Computed values

Formula	Space group	System	Functional	Mean distance from Be to 3 N neighbours (for the defect's Be) [Å]	Mean distance from C to 3 Al neighbours (for the defect's C) [Å]	Net spin moment [μB]
wurtzite AlN	P63mc	Be on Al's site next to C on N's site, charge 0, C3v symmetry	r2SCAN meta-GGA	1.720	1.932	0